{"formula": "monoclinic lutetium copper iron oxide (Lu₂CuFeO₆)", "sg": "P2₁/c, No. 14", "xc": "r2SCAN+U", "calculated band gap [eV]": 0.30}
{"formula": "TaV3O6", "sg": "R3", "xc": "r2SCAN+U", "calculated band gap [eV]": 0.54}
{"formula": "monoclinic Ca₂Ga₃Si₃O₁₂F", "sg": "P2₁/m, No. 11", "xc": "an optimally tuned hybrid with spin-orbit coupling", "calculated band gap [eV]": 7.38}
{"formula": "monoclinic Ge₇P₁₆Se₇", "sg": "Pm, No. 6", "xc": "hybrid DFT (HSE06)", "calculated band gap [eV]": 0.51}
{"formula": "KCuZnP4", "sg": "F222", "xc": "hybrid DFT (HSE06)", "calculated band gap [eV]": 0.53}
{"formula": "orthorhombic CaAlO(BO₃)", "sg": "Cccm, No. 66", "xc": "hybrid DFT (HSE06)", "calculated band gap [eV]": 6.30}
{"formula": "orthorhombic cesium rubidium gold oxide (Cs₆Rb₃AuO)", "sg": "Cmcm, No. 63", "case": "spin-paired calculation", "xc": "DFT (r2SCAN)", "calculated band gap [eV]": 0.00}
{"formula": "LiCoO2", "sg": "Fd-3m", "xc": "DD-r2SCANH", "calculated band gap [eV]": 4.49}
{"formula": "hexagonal LiCuSn₂Te₂Se", "sg": "P6₃mc, No. 186", "xc": "hybrid DFT (HSE06)", "calculated band gap [eV]": 0.83}
{"formula": "tetragonal Be₅CN₂", "sg": "I-4m2, No. 119", "xc": "hybrid DFT (HSE06)", "calculated band gap [eV]": 2.97}
{"formula": "triclinic rubidium indium arsenide (Rb₉In₄As₇)", "sg": "P-1, No. 2", "xc": "r2SCAN+rVV10", "calculated band gap [eV]": 0.72}
{"formula": "CdGaSb3", "sg": "Pna21", "xc": "r2SCANh", "calculated band gap [eV]": 1.30}
{"formula": "monoclinic ZnGa₄As₄S", "sg": "Cm, No. 8", "xc": "hybrid DFT (HSE06)", "calculated band gap [eV]": 1.60}
{"formula": "orthorhombic mercury telluride", "sg": "Pnnm, No. 58", "xc": "r2SCAN+rVV10", "calculated band gap [eV]": 0.44, "measured": "HgTe (F-43m): band gap = 0.0 eV (300 K)"}
{"formula": "tetragonal calcium cobalt nitride (CaCoN)", "sg": "P4₂/mmc, No. 131", "xc": "hybrid DFT (HSE06)", "calculated band gap [eV]": 0.74}
{"formula": "PbPt2GaAl3O11", "sg": "P63mc", "xc": "hybrid DFT (HSE06)", "calculated band gap [eV]": 2.37}